DFT results

We ran r2SCAN shifted to the HSE06 gap on BiTa7O19 [P6322] and found that its onset of direct absorption at 1 per μm is 4.43 eV, its calculated onset above band gap is 0.08 eV, its onset of direct absorption at 10 per μm is 4.71 eV, its direct absorption at 589 nm is 0.00 per μm and its efficiency of an ideal solar cell 0.5 μm thick by direct absorption is 0.0 %.